[ωB97M-V//r²SCAN+rVV10] a-Si3N4 with 4.3 NH2/nm² and 4.3 NH/nm², reaction C2F3O2* + H* → CHF3 + CO2* at a full inhibitor layer of CF3COOH (bound by CF3COOH + NH2* → C2O2F3* + NH3; 3.4 per nm²), 1.16 nm² supercell (remark: r2SCAN+rVV10 missed its lab check on layers' densities and losses; its edge-sharing tetrahedra may be unusually reactive; one patch of a glass that a learned potential made; the slab has a lower form): activation energy (E_act) = 3.15 eV, reaction energy with products adsorbed = -0.30 eV, E_rxn, separated final state = 0.18 eV, by-product desorption energy = 0.48 eV